Simulation summary

Crystal; Space group; Case; Method; Near-Fermi-level density of states (DOS, window half-width ≈ 0.4 eV) [states/eV per atom]
Ti5Al2N3; R-3m; -; HISS; 0.347
Mg₆ZnAl; C2/m, no. 12; neutral Mg monovacancy (VMg) (next to 2 Al, 8 Mg and 2 Zn), supercell size: 32 atoms; r²SCAN; 0.364
Ni2SnSb; Pbcm; -; mBEEF; 0.474
NbSn₃S₇Se; P3m1, no. 156; -; rVV10; 0.226